Within r²SCAN+rVV10, Ti2AlSi3 [Amm2] is found to have a shear modulus of 110 GPa and a Young's modulus of 260 GPa. Within r²SCAN, La28Pd11Ge [Cm] is found to have a volume of 30.9 Å³/atom.